[HSE06] Ga5AlSn [P4/mmm], neutral C interstitial, 28-atom cell: D(E) averaged from about 0.4 eV below to about 0.4 eV above EF = 0.366 states/eV per atom
[r²SCAN+SOC] MgY2Rh4P3 (magnesium yttrium rhodium phosphide) [C222], Hf_Y, 1 out of 6: D(E) averaged from about 0.4 eV below to about 0.4 eV above EF = 0.419 states/eV per atom
[HISS] Th-Pt compound Th3Pt4 [R-3], Va_Pt⁰ (site 3 of 3), supercell of 28 atoms: D(E) averaged from about 0.4 eV below to about 0.4 eV above EF = 0.491 states/eV per atom
[HSE06] Co-Pt-Al compound Co2PtAl3 [P2/m]: D(E) averaged from about 0.4 eV below to about 0.4 eV above EF = 0.229 states/eV per atom
[HSE06] D022 Al3V, Ga_Al (site 1 of 2), 1 out of 27: D(E) averaged from about 0.4 eV below to about 0.4 eV above EF = 0.189 states/eV per atom
[PBEsol+D3(BJ)] Au-In compound Au5In [P4/mmm], Pb_In, 1 out of 4: D(E) averaged from about 0.4 eV below to about 0.4 eV above EF = 0.329 states/eV per atom
[PBEsol] LiSr4Fe3O12 (lithium strontium iron oxide) [Im-3m]: D(E) averaged from about 0.4 eV below to about 0.4 eV above EF = 0.387 states/eV per atom, maximum atom-resolved spin moment = 2.292 μB
[vdW-DF-cx] TaVW4Mo2 [P-4m2]: D(E) averaged from about 0.4 eV below to about 0.4 eV above EF = 0.462 states/eV per atom
[HSE06] Ru-Cu-Al compound RuCu4Al2 [I4mm]: D(E) averaged from about 0.4 eV below to about 0.4 eV above EF = 0.492 states/eV per atom
[SG4] Rh2Si (rhodium silicide) [Pnma], Sn_Si, 1 out of 8: D(E) averaged from about 0.4 eV below to about 0.4 eV above EF = 0.689 states/eV per atom
[r2SCAN] Au-Al compound AuAl [P-31m], Sn_Al, 1 out of 18: D(E) averaged from about 0.4 eV below to about 0.4 eV above EF = 0.192 states/eV per atom
[HSE06] VNi2Zn [P4/mmm]: D(E) averaged from about 0.4 eV below to about 0.4 eV above EF = 0.428 states/eV per atom